Calculated properties

- WCl5 adsorbed on hydroxylated β-Ga2O3(010), with 5.8 terminal OH and 5.8 bridging OH per nm², coverage 0.73 per nm², intact: r2SCAN+rVV10 (remark: not checked against measurements; a bond of the surface opens) adsorption energy (negative if bound) -2.64 eV
- clean (110) face of TiO2 in the rutile structure, Cl atom (in Cl3Ti; bonded to Ti) of the adsorbed product of the step TiCl4 → TiCl3* + Cl*, coverage 0.87 per nm²: PBEsol ΔSCF on r2SCAN+rVV10 geometries (remark: its lab check passed, but had no case like this; the product may have lower forms) core-level Cl 2p3/2 binding energy (from the vacuum level of the adsorbate-free surface, calibrated to one measured line) 204.13 eV
- aqueous silicon–hydrogen bond oxidation in the Si(SiH3)3–H cluster model of Si with Cl2 as the oxidizer, 3 further explicit waters, etchant at 1 mol/L: ωB97M-V/SMD//B3LYP-D4 (remark: this method missed its lab check) Gibbs energy of the reactant complex relative to the separated reactants (25 °C) 28.2 kJ/mol, Gibbs energy of the product complex relative to the separated reactants (25 °C) -290.1 kJ/mol
- wurtzite AlN [P63mc], C on N's site, charge +5, C relaxed off the site, like an interstitial beside a vacancy, no free-carrier scattering, 1e20 defects/cm³, averaged over directions: PBEsol (partly with r2SCAN force constants) + T-matrix and Boltzmann transport (remark: the same calculation in r2SCAN missed its lab check on dopants that give free carriers; the defect's scattering is probably a little low) lattice thermal conductivity at 200 K 116 W/(m K), lattice thermal conductivity at 400 K 69.5 W/(m K), lattice thermal conductivity at 600 K 53.1 W/(m K)
- reaction in water in which HF, acting with HCl, cleaves the Si–O bond of a Si(OSiH3)(OH)F-OSiH3 cluster used to model SiO2, 3 further explicit waters, etchant at 1 mol/L, its parts already together, associative path: PBE0-D3(BJ)/SMD//B3LYP-D4 (remark: this method missed its lab check) Gibbs energy barrier at 25 °C (largest rise from the reactants or any minimum reached first) 56.2 kJ/mol, log10 of the Eyring rate per bond in s⁻¹ (25 °C, 1 mol/L of preassociated etchant) 2.9
- a-In-Ga-O (cation ratio In:Ga = 1:5), Ga atom (bonded to 5 O; 2.47 Å from the defect) at interstitial H (charge +1; as a hydroxyl; nearest metals Ga at 2.3 Å, Ga at 2.5 Å, Ga at 2.5 Å, Ga at 2.7 Å and Ga at 3.2 Å): r2SCAN (remark: such values missed their lab check; a learned potential made the glass; the sign means little, as η is near 1) quadrupole coupling C_Q of ⁷¹Ga 15.7 MHz, field-gradient asymmetry η 0.96
- Ti diffusion in bulk Ru: rev-vdW-DF2 (remark: the same calculation in r2SCAN missed its lab check) energy of the substitutional Ti above the most stable state of Ti there 0.00 eV, energy of the pair of substitutional Ti and a vacancy on Ru sites above the most stable state of Ti there 2.82 eV
- chlorine substituting for oxygen in amorphous gallium zinc oxide with Ga:Zn = 1:1, at an O site originally bonded to Ga at 1.86 Å, Ga at 1.87 Å, Zn at 1.93 Å: HSE06 (remark: a learned potential made the glass; not checked against measurements; one site in one model) reaction energy of filling the O vacancy (negative if favourable) (from ½Cl2, charge 0 when empty and +1 when filled, Fermi level at the conduction band minimum) -1.28 eV, reaction energy of filling the O vacancy (negative if favourable) (from ½Cl2, charge +2 when empty and +1 when filled, Fermi level at the conduction band minimum) -2.58 eV
- monoclinic HfO2 [P21/c], Tc on Hf's site, charge -2, spin 1/2, about C1 symmetry, nucleus: O with 2 Hf at 2.00 to 2.03 Å and 1 Tc at 2.07 Å, 2.07 Å from the atom with the most spin: r2SCAN on HSE06 geometries (remark: in a test radical the isotropic part was over 25% off the all-electron value) isotropic ¹⁷O hyperfine coupling a -0.23 MHz, axial ¹⁷O hyperfine coupling b (A∥ = a + 2b) -4.25 MHz
- rutile SnO2, substitutional technetium impurity at the tin site, charge +1, spin 1, about C2h symmetry, nucleus: O with 1 Tc at 1.95 Å and 2 Sn at 2.14 Å, 1.95 Å from the atom with the most spin, mean of 2 alike: HSE06 isotropic ¹⁷O hyperfine coupling a 2.88 MHz, axial ¹⁷O hyperfine coupling b (A∥ = a + 2b) -3.45 MHz, quadrupole coupling eQVzz/h of ¹⁷O 3.55 MHz, field-gradient asymmetry η 0.60, net spin on the atom (in its Voronoi cell) 0.005 electrons, net s spin on the atom (in its PAW sphere) -0.001 electrons
- amorphous In-Zn oxide (In:Zn = 1:2), Zn atom (bonded to 4 O; 3.95 Å from the defect) at an O vacancy (charge +2; the missing O was bonded to 4 Zn; nearest metals Zn at 2.0 Å, Zn at 2.1 Å, Zn at 2.3 Å, Zn at 2.5 Å and Zn at 3.5 Å): HSE06 on r2SCAN geometries (remark: such values missed their lab check; a learned potential made the glass; includes a lasting rearrangement of the glass) quadrupole coupling C_Q of ⁶⁷Zn 22.5 MHz
- amorphous In-Ga-Zn oxide (In:Ga:Zn = 2:1:3), In atom (bonded to 5 O at 2.08 to 2.25 Å), defect-free, quenched sample 3: r2SCAN with semicore states (remark: such values missed their lab check, which had only other elements; a learned potential made the glass) quadrupole coupling C_Q of ¹¹⁵In 127 MHz
- gaseous Co(NH2)(cod), name: amido(1,5-cyclooctadiene)cobalt: G0W0@ωB97X-D3(BJ)//ωB97X-D3(BJ) (remark: not checked against measurements) binding energy of occupied level 7 (counted from the highest, with levels of like energy grouped) 8.6 eV, binding energy of occupied level 8 (counted from the highest, with levels of like energy grouped) 8.9 eV, binding energy of occupied level 9 (counted from the highest, with levels of like energy grouped) 8.9 eV, binding energy of occupied level 10 (counted from the highest, with levels of like energy grouped) 9.7 eV, binding energy of occupied level 11 (counted from the highest, with levels of like energy grouped) 9.8 eV, binding energy of occupied level 12 (counted from the highest, with levels of like energy grouped) 10.0 eV
- amorphous mixed oxide of indium, gallium and zinc in the atomic proportions 1:2:1, Zn atom (bonded to 4 O; to 5 O without the defect; 3.72 Å from the defect) at interstitial H (charge -1; as H on metal; nearest metals Zn at 1.7 Å, Ga at 1.9 Å, Zn at 2.4 Å, Ga at 2.5 Å and In at 3.4 Å): LAK on r2SCAN geometries (remark: such values missed their lab check; a learned potential made the glass; usually not the lowest form at this charge) quadrupole coupling C_Q of ⁶⁷Zn -22.7 MHz
- RuO2 [P42/mnm, No. 136], carbon at an interstitial site, most stable site, C next to 4 O: r2SCAN (remark: run without spin, though r2SCAN would give the crystal moments) shortest C-O distance 1.41 Å, distance of C from the nearest ideal O site 1.80 Å
- HfZrO4 [Pc, No. 7], complex formed by a substitutional gallium impurity at the hafnium site and a substitutional fluorine impurity at the oxygen site, polar orthorhombic phase, Hf and Zr in alternate (001) planes, charge -1, spin 1/2, on the O site with 2 Hf and 1 Zr at a mean 2.11 Å, about C1 symmetry, nucleus: Hf with 7 O at 2.04 to 2.26 Å, 3.5 Å from the atom with the most spin: HSE06 (remark: this charge is never the stable one; the isotropic part lacks core polarization) isotropic ¹⁷⁷Hf hyperfine coupling a 5.95 MHz, axial ¹⁷⁷Hf hyperfine coupling b (A∥ = a + 2b) 0.57 MHz